crystal, space group, system, method, remark, result
baddeleyite-type hafnium dioxide, -, "defect pair of a Nb-on-Hf substitution and an Y-on-Hf substitution (Nb_Hf–Y_Hf), charge +1, spin 1/2, about C1 symmetry, nucleus: Nb with 7 O at 1.88 to 2.24 Å, part of the defect, 3.71 Å from the atom with the most spin", r2SCAN on HSE06 geometries, transition-metal guests' couplings missed their lab check; in a test radical the isotropic part was over 25% off the all-electron value, isotropic HFCC of niobium-93 -2.07 MHz; axial part (A∥ − A_iso)/2 of the niobium-93 hyperfine tensor 0.27 MHz
rutile stannic oxide, P42/mnm, "defect pair of an Al-on-Sn substitution and a Nb-on-Sn substitution (Al_Sn–Nb_Sn), charge +1, spin 1/2, about Cs symmetry, nucleus: Nb with 6 O at 1.89 to 2.08 Å, part of the defect, 4.69 Å from the atom with the most spin", r2SCAN on HSE06 geometries, transition-metal guests' couplings missed their lab check; in a test radical the isotropic part was over 25% off the all-electron value, isotropic HFCC of niobium-93 -0.79 MHz; axial part (A∥ − A_iso)/2 of the niobium-93 hyperfine tensor 0.14 MHz
β-trisilicon tetranitride, -, "Nb-on-Si substitution (Nb_Si), charge 0, spin 1/2, about Cs symmetry, nucleus: Nb with 5 N at 1.94 to 2.76 Å, part of the defect and with the most spin", PBEsol on HSE06 geometries, "transition-metal guests' couplings missed their lab check; much of the isotropic part may be the PAW potential's error; the PAW potential put a test molecule's isotropic part far off; the orbital term is left out, and may be large", isotropic HFCC of niobium-93 -85.5 MHz